First-principles data

At the PBEsol level, the Au (110) surface (Im3̄m, No. 229) (film thickness 6.9 Å) shows an electronic DOS in a window of about ±0.2 eV centered on the Fermi energy of 0.300 states/eV per atom.
At the PBE level, the (001) surface of Hf2Ag (I4/mmm) (11.8 Å film) shows an electronic DOS in a window of about ±0.2 eV centered on the Fermi energy of 1.425 states/eV per atom.
According to r2SCAN, the (100) face of NaMnP (sodium manganese phosphide) (P4/nmm, No. 129) (film thickness 11.1 Å) has an electronic DOS in a window of about ±0.2 eV centered on the Fermi energy of 0.455 states/eV per atom, a DOS spin polarization near EF of 5.52 % and a max. atomic spin moment ms of 3.080 Bohr magnetons.
According to LDA, the (10-10) surface of Nb2N3 (P-3m1) (7.8 Å film) has an electronic DOS in a window of about ±0.2 eV centered on the Fermi energy of 0.255 states/eV per atom.